Calculated properties

formula; case; method; remark; harmonic wavenumber [cm-1]
hydroxylated α-cristobalite SiO2(101) (single silanols, 4.9 OH/nm²); band of the bend of OH bonded to Si (one mode per cell) at the reacting site before the step Hf-O-H* + SiH(NMe2)3 → Hf-O-SiH(NMe2)2* + HNMe2 (earlier: HfCl4 binds at O-H and loses Cl as HCl, then H2O replaces the grafted group's Cl with OH, releasing HCl (three times)), cell area 1.6 nm²; rev-vdW-DF2; such values missed their lab check in r2SCAN+rVV10; 1073